{"formula": "a-HfO2 slab with 6.7 surface OH per nm²", "case": "reaction [C5H9O2]* + Hf(NMe2)4 → NMe2* + [C5H9O2]Hf(NMe2)3* (Hf(NMe2)4 = tetrakis(dimethylamido)hafnium) at a full inhibitor layer of pivalic acid (bound by tBuCOOH + OH* → C5H9O2* + H2O; 3.3 per nm²), 1.19 nm² surface unit cell", "xc": "rev-vdW-DF2//r2SCAN+rVV10", "remark": "not checked against measurements; a chelated product may be lower; a product has no bond to the surface, and might desorb; one patch of a glass that a learned potential made", "ΔE_rxn (separated reactants → adsorbed products) [eV]": 0.34}
{"formula": "Si segregated at the Σ5 (310)[001] symmetric tilt grain boundary in bcc Mo", "case": "1 solute atom per 0.78 nm²", "xc": "GGA-PBEsol", "remark": "only its sign in r2SCAN was checked against measurements", "Rice-Wang change in work of separation per solute atom, solute at its most stable site on either fracture surface (negative if embrittling) [eV]": -0.95}
{"formula": "one added water molecule (whole or as two hydroxyls) in amorphous In-Ga-Zn oxide (In:Ga:Zn = 2:1:1)", "case": "at a site beside a void where it rests at charge 0 as two hydroxyls, with O bonded to Zn at 1.97 Å, Zn at 2.04 Å, Ga at 2.08 Å, and O bonded to Zn at 2.01 Å, In at 2.23 Å, In at 2.35 Å", "xc": "DD-PBE0", "remark": "a learned potential made the glass; not checked against measurements, and a related check on crystals missed; one site in one model; includes a lasting rearrangement of the glass", "dissociation energy ΔE_diss (intact molecule → two hydroxyls) [eV]": -1.10}
{"formula": "Nb(cyclo[CCHCHCHCH])(CO)4* → Nb(CO)4* + cyclo[CCHCHCHCH]* on Si-terminated NbSi2(10-12)", "xc": "rev-vdW-DF2", "d_TS(Nb-C), breaking bond [Å]": 3.25, "imaginary frequency of the transition state (magnitude, rigid slab) [cm-1]": 32, "Q_ads^TS (Bader, net) [e]": -1.17, "ΔZPE‡ (forward) [eV]": -0.07}
{"formula": "amorphous SiO2 surface with OH at an areal density of 4.1 nm⁻²", "case": "C atom (in a molecule with no bond to the surface; bonded to 2 H, O and C) of intact adsorbed EtOH, coverage = 0.69/nm2", "xc": "HSE06 ΔSCF on r2SCAN+rVV10 geometries", "remark": "its lab check passed, but had no case like this; one small patch, and a learned potential made the glass; the surface is metastable, as it has a lower form", "C 1s XPS peak position on a binding-energy scale zeroed at the adsorbate-free surface's vacuum level and calibrated with one measured line [eV]": 292.18}
{"formula": "tetragonal perovskite BaTiO3", "case": "Sn_Ba", "xc": "HSE06 hybrid DFT", "remark": "the perfect host is probably unstable at 0 K; the host's gap is unsure", "double donor level (2+/1+) above E_v [eV]": 1.41, "double donor level (2+/1+) below E_c [eV]": 1.96, "donor level (1+/0) above E_v [eV]": 1.72, "donor level (1+/0) below E_c [eV]": 1.65}
{"formula": "the gas-phase reaction CFCl3 → CCl3 + F", "xc": "a collision-limit estimate on ωB97M-V//PBE0-D3(BJ)", "remark": "not checked against measurements", "log10 of an upper bound on the high-pressure rate constant in s⁻¹ at 200 °C": -30.9, "log10 of an upper bound on the high-pressure rate constant in s⁻¹ at 300 °C": -22.4, "log10 of an upper bound on the high-pressure rate constant in s⁻¹ at 400 °C": -16.4}
{"formula": "aqueous cleavage of the Si-Ge bond of Si(OSiH3)2(GeH3)-GeH3 (a cluster model of SiGe under its native oxide) by water", "case": "direct pathway with no adduct intermediate, in pure water, 3 extra water molecules treated explicitly", "xc": "r2SCAN-D4/SMD//B3LYP-D4", "remark": "this method missed its lab check; ωB97M-V's barriers for Ge and SiGe are far above those from measured etch rates", "Gibbs energy of activation at 25 °C taken as the largest increase from the reactants or any preceding minimum [kJ/mol]": 69.6, "common logarithm of the transition-state theory (TST) rate per bond per second in pure water at 25 °C": 0.6}
{"formula": "gaseous MoClBr3⁻", "case": "quartet, anion of: tribromochloromolybdenum", "xc": "ωB97X-D3(BJ)", "Hirshfeld partial charge on molybdenum [e]": 0.38, "Hirshfeld partial charge on chlorine [e]": -0.31, "lowest Hirshfeld (stockholder) charge at any one bromine centre [e]": -0.38, "most positive Hirshfeld charge on a single Br atom [e]": -0.31, "Hirshfeld spin density on Mo": 2.47, "Hirshfeld spin density on Cl": 0.13}
{"formula": "Ni interstitial in a-Al2O3", "case": "defect charge 0, energetically preferred site of each cell, arithmetic mean over cells", "xc": "r2SCAN meta-GGA", "remark": "not checked against measurements; a learned potential made the glass", "E_sol (ref. bulk Ni) [eV]": 2.46, "incorporation energy relative to an isolated Ni atom [eV]": -2.14}
{"formula": "amorphous form of InGaZnO4", "case": "O atom (bonded to 2 In and 2 Ga; 2.91 Å from the defect) at an O vacancy holding one H (charge +1; as H on metal; the missing O was bonded to 1 In, 1 Ga and 1 Zn; nearest metals Ga at 1.7 Å, Zn at 2.1 Å, In at 2.3 Å, Zn at 2.8 Å and Zn at 3.0 Å)", "xc": "r2SCAN meta-GGA", "remark": "such values missed their lab check; a learned potential made the glass", "¹⁷O quadrupolar coupling constant C_Q [MHz]": 0.91, "asymmetry η_Q of the quadrupole coupling tensor": 0.42}
{"formula": "gas-phase dissociative electron attachment e⁻ + SiH3(OMe) → SiH2(OMe)⁻ + H", "xc": "PBE0-D3(BJ)//ωB97X-D3(BJ)", "remark": "not checked against measurements", "thermochemical threshold at 0 K [eV]": 2.50}
{"formula": "a stack of MoSe2, WSe2 and WSe2 (bottom to top) in AbA BcB CbC stacking", "case": "sites lettered from the bottom, anions in capitals, strained to a common lattice", "xc": "r2SCAN+rVV10", "remark": "not checked against measurements", "interlayer electron transfer from layer 1 up to layer 2 [×10¹² cm⁻²]": 0.31, "interlayer electron transfer from layer 2 up to layer 3 [×10¹² cm⁻²]": 0.08}
{"formula": "NbPSe", "sg": "Immm", "case": "r2SCAN-relaxed structure, a < b < c", "xc": "PBEsol + Boltzmann transport with a constant mean free path", "remark": "not checked against measurements", "orbital magnetoresistance with the field perpendicular to the current (three-axis average, field × mean free path = 100 T nm) [%]": 1.2, "orbital magnetoresistance with the field perpendicular to the current (three-axis average, field × mean free path = 1000 T nm) [%]": 44, "longitudinal orbital magnetoresistance Δρ/ρ at Bℓ = 100 T nm, averaged over three axes [%]": 0.29, "longitudinal orbital magnetoresistance Δρ/ρ at Bℓ = 1000 T nm, averaged over three axes [%]": 7.9}
{"formula": "W(110)/wz-AlN(0001)/W(110) heterostructure under short-circuit conditions", "case": "single-domain film of 8 cation layers, sharp interfaces, bcc W electrodes strained to the film lattice", "xc": "r2SCAN+rVV10", "remark": "not checked against measurements", "out-of-plane electric field in the film (negative when opposite to the polarization) [MV/cm]": 4.9}
{"formula": "Ti at the Σ5 CSL twist boundary on the (001) plane of fcc Rh", "case": "1.38 at/nm² of solute", "xc": "GGA-PBEsol", "remark": "the same calculation in r2SCAN missed its lab check", "energy change on moving the solute from its most stable bulk Rh site to the most stable segregation site (negative if bound) [eV]": -0.16}
{"formula": "the gas-phase reaction Ga(OEt)3 + H2O → Ga(OH)(OEt)2 + EtOH", "xc": "transition-state theory on r2SCAN-D4//PBE0-D3(BJ)", "remark": "not checked against measurements; the saddle lies below the separated products; the reactants first form a complex; the barrier from the reactants' complex may be much higher", "log10(k′/s⁻¹), with k′ the pseudo-first-order rate constant at 100 Pa co-reactant and 300 °C": 6.3, "log10(k′/s⁻¹), with k′ the pseudo-first-order rate constant at 100 Pa co-reactant and 400 °C": 5.8}
{"formula": "Mo-site Ag in amorphous MoN", "case": "mean of the per-site values", "xc": "RPBE on r2SCAN geometries", "remark": "not checked against measurements; a learned potential made the glass; some hops end in hardly any well; some hops differ from the host atom's; only 1 site gave a value; sites were chosen for an easy hop of the host's atom", "Q − Q_self for the vacancy hop, with Mo as the self-diffusing atom (barrier difference less binding) [eV]": -2.51}
{"formula": "the gas-phase dissociative electron attachment e⁻ + CF2BrI → CFBrI⁻ + F", "xc": "CCSD(T)//ωB97X-D3(BJ)", "remark": "not checked against measurements", "thermochemical threshold at 0 K [eV]": 2.31}
{"formula": "CH3OH* dissociation into CH3* and OH* on the Al-terminated θ-CuAl2(001) surface", "xc": "harmonic transition-state theory on RPBE//rev-vdW-DF2", "log10 k_f(200 °C) in s⁻¹": 4.7, "log10 k_f(300 °C) in s⁻¹": 6.4, "log10 k_f(400 °C) in s⁻¹": 7.7, "log10 of the backward rate constant in site⁻¹ s⁻¹ at 300 °C and unit coverages": -9.2, "base-10 logarithm of the reactive sticking coefficient at 300 °C": -7.3}
{"formula": "C_1 on clean MgO(100)", "xc": "rev-vdW-DF2", "remark": "not checked against measurements", "E_ads (vs. isolated atom, negative = bound) [eV]": -2.721}
{"formula": "reactant-side complex (gas-phase ligand exchange, SiH2I2 + Al(C2H5)3 → SiHI2CH2CH3 + AlH(C2H5)2)", "case": "spin multiplicity 1", "xc": "ωB97X-D3(BJ)", "S_rel (298 K, 1 bar, separated reactants as zero) [J/(mol K)]": -177.2, "I–Al distance for the extra bond between the two reactants [Å]": 2.90, "order of the additional iodine-aluminum bond between the two reacting species from Mayer analysis": 0.30, "net charge of the first reactant fragment from Hirshfeld population analysis [e]": 0.26}
{"formula": "a (110) superlattice of perovskite SrTiO3 and BaZrO3", "case": "2 and 2 cation planes in turn, stress-free, space group P2, pseudocubic axes a ≤ b", "xc": "GGA-PBEsol", "remark": "not checked against measurements; the cell is polar, so this may be a frozen ferroelectric's response; omits the quantum motion that keeps real SrTiO3 non-polar", "formal-charge ionic polarization [μC/cm²]": 18.8}
{"formula": "InP", "sg": "F-43m", "case": "1/2[1-10](111) slip, shuffle set, 3% tensile strain normal to the slip plane, including work against the constant normal stress", "xc": "HSE06 on r2SCAN geometries", "remark": "not checked against measurements; the cell has little or no gap", "unstable stacking-fault energy, also relaxed sideways [mJ/m²]": 1001}